We ran DFT (r2SCAN) on LaFeGeN (#129) and found that its La 5d PDOS at EF (states/eV/La atom) is 0.25, its La 4f PDOS at EF (states/eV/La atom) is 0.049, its Fe 3d PDOS at EF (states/eV/Fe atom) is 0.63, its Ge 4s PDOS at EF (states/eV/Ge atom) is 0.019, its Ge 4p PDOS at EF (states/eV/Ge atom) is 0.23 and its N 2p PDOS at EF (states/eV/N atom) is 0.062. We ran DFT (r2SCAN) on CaY5Al3 (#193) and found that its average Bader volume of Ca is 16.1 Å^3, its average Bader volume of Y is 20.4 Å^3 and its average Bader volume of Al is 41.3 Å^3. We ran DFT (r2SCAN) on SmIrGe2 (#71) and found that its imaginary part of the dielectric constant due to interband transitions at 0.5 eV is 47, its imaginary part of the dielectric constant due to interband transitions at 0.75 eV is 26, its imaginary part of the dielectric constant due to interband transitions at 1 eV is 27, its imaginary part of the dielectric constant due to interband transitions at 1.25 eV is 19, its imaginary part of the dielectric constant due to interband transitions at 1.5 eV is 15 and its imaginary part of the dielectric constant due to interband transitions at 2 eV is 15. When Pa6NpN12 (#148) is calculated with DFT (r2SCAN), the n(Pa 6d) per atom summed over filled states is 1.9, the band center ε_6d − E_VBM of occupied Pa states is -3.10 eV, the n(Pa 5f) per atom summed over filled states is 1.5, the band center ε_5f − E_VBM of occupied Pa states is -1.56 eV, the n(Np 6d) per atom summed over filled states is 1.8 and the band center ε_6d − E_VBM of occupied Np states is -3.14 eV.